Computed values

At the PBEsol ΔSCF on HSE06 geometries level, a Si atom (bonded to 3 O at 1.62 to 1.63 Å and 1 Si at 2.38 Å; 1.3 Å from the defect's centre; 6.0 Å into the amorphous SiO2 from the interface) at an O vacancy (charge 0; 5.1 Å into the amorphous SiO2 from the interface) in a stack of SiO2 layer on the (111) surface of silicon (remark: atoms' shifts narrowly missed their lab check; one small model of the interface; the frozen core made Si's shifts 12% too large in test molecules; includes this model's interface dipole) shows a Si 2p BE shift (zero at the mean line inside defect-free Si) of 2.89 eV, a Si 2p initial-state shift with respect to the average binding energy in the interior of the silicon without the defect of 1.04 eV and a final-state shift ΔEFS(Si 2p) from the mean line inside defect-free Si of 1.85 eV.